Crystal  Space group  Functional  Result
SrPd5Sn2  Immm  DFT (r2SCAN)  calculated band gap 0.0 eV
La2Ge9  Pmmn  DFT (r2SCAN)  mean Bader basin volume (La) 22.5 Å³; mean Bader basin volume (Ge) 22.4 Å³
SrMg4Pd  Pmma  DFT (r2SCAN)  plasma frequency 4.68 eV; rms Fermi velocity 6.31 ×10⁵ m/s; resistivity times mean free path 15.2 ×10⁻¹⁶ Ω m²; lowest plasma frequency 3.93 eV; highest plasma frequency 5.12 eV; resistivity times mean free path along best axis 13.3 ×10⁻¹⁶ Ω m²
PdPtCuSn  I-4m2  DFT (r2SCAN)  nearest neighbours (Pd–Cu) 2.76 Å; nearest neighbours (Pd–Sn) 2.76 Å; nearest neighbours (Pt–Cu) 2.76 Å
CoTa3S6  P6322  DFT (r2SCAN)  net moment 0.0 μB/atom
K9O2Br3F  P-3m1  r²SCAN+rVV10  interband ε2 (0.5 eV) 0.52; interband ε2 (0.75 eV) 0.10; interband ε2 (1 eV) 0.03; interband ε2 (1.25 eV) 0.04; interband ε2 (1.5 eV) 1.2; interband ε2 (2 eV) 0.02
Y3ZrS6  R-3  hybrid DFT (HSE06)  sizes of the largest moments within atomic spheres (Zr) 0.49 μB
Fr2CdS2  Ibam  r²SCAN+rVV10  distance to the next valence band 0.00 eV
Bi2SeS2  Immm  r²SCAN+rVV10  mean electron mass 0.19 m_e
Ba3GaAlSi2  Imm2  DFT (r2SCAN)  mean Bader basin volume (Ba) 31.0 Å³; mean Bader basin volume (Ga) 28.2 Å³; mean Bader basin volume (Al) 17.2 Å³; mean Bader basin volume (Si) 39.7 Å³
cubic Cs2AgSbCl6  -  r²SCAN+rVV10  shear modulus 12.5 GPa; Young's modulus 33.1 GPa; Poisson ratio 0.33; density 3.93 g/cm³; hydrostatic bulk modulus 32.3 GPa; universal anisotropy index 0.33
Rb2TiCl4  I4/mmm  r²SCAN+U+rVV10  hole mass (in the ab plane) 3.5 m_e
V2CuSb3  P-4m2  DFT (r2SCAN)  electrons per atom (filled shells, V 3d) 4.1; band centre from the Fermi level (filled shells, V 3d) -1.68 eV; electrons per atom (filled shells, Cu 3d) 9.7; band centre from the Fermi level (filled shells, Cu 3d) -3.28 eV; electrons per atom (filled shells, Sb 5s) 1.7; band centre from the Fermi level (filled shells, Sb 5s) -9.77 eV
AgCuAl2Te4  I-42m  r²SCAN+rVV10  mean Bader basin volume (Ag) 24.3 Å³; mean Bader basin volume (Cu) 16.9 Å³; mean Bader basin volume (Al) 8.9 Å³; mean Bader basin volume (Te) 42.3 Å³
CuC10N2H8Br4  P-1  r²SCAN+rVV10 shifted to the HSE06 gap  refractive index at long wavelengths 1.85; electronic permittivity 3.44; refractive index at 589 nm 1.91; birefringence at long wavelengths 0.237; birefringence at 589 nm 0.230; Abbe number 20
Cs2PtCl4F2  I4/mmm  r²SCAN+rVV10  energy above hull 36 meV/atom; cohesive energy 3.47 eV/atom; density 4.45 g/cm³; formation energy with spin-orbit coupling -1.849 eV/atom
Ba2InBi2  Cmc2_1  r²SCAN+rVV10  absorption of a small sphere in water (400 to 700 nm) 11 μm²/μm³; absorption of a small sphere in water (700 to 1350 nm) 4.3 μm²/μm³
Li4(O2)9  P2_1/c  DFT (r2SCAN)  nearest neighbours (O–O) 1.21 Å; nearest neighbours (Li–O) 1.94 Å
Rb2Sc2UTe6  C2/m  r²SCAN+rVV10  electrons per atom (filled shells, Rb 4p) 6.0; band centre from the valence band top (filled shells, Rb 4p) -11.64 eV; electrons per atom (filled shells, Sc 3d) 1.6; electrons per atom (filled shells, U 6d) 2.4; electrons per atom (filled shells, U 5f) 2.9; band centre from the valence band top (filled shells, U 5f) -0.69 eV
LaAg3Zn2  P6/mmm  DFT (r2SCAN)  nearest neighbours (Ag–Zn) 2.70 Å; nearest neighbours (La–Zn) 3.28 Å
CuIBr3  P-1  r²SCAN+rVV10  mean Bader charge (Cu) 0.80 e; mean Bader charge (I) 0.25 e; mean Bader charge (Br) -0.35 e
RbNaTlSe2  C2/m  hybrid DFT (HSE06)  calculated band gap with spin-orbit coupling 0.00 eV
NiTe  R3m  DFT (r2SCAN)  plasma frequency 3.61 eV; rms Fermi velocity 4.19 ×10⁵ m/s; resistivity times mean free path 17.4 ×10⁻¹⁶ Ω m²; lowest plasma frequency 2.64 eV; highest plasma frequency 5.03 eV; resistivity times mean free path along best axis 10.2 ×10⁻¹⁶ Ω m²
CaCd3O4  Pm-3m  DFT (r2SCAN)  electrons per atom (filled shells, Cd 4d) 9.9; band centre from the valence band top (filled shells, Cd 4d) -6.94 eV; electrons per atom (filled shells, O 2p) 5.3; band centre from the valence band top (filled shells, O 2p) -2.07 eV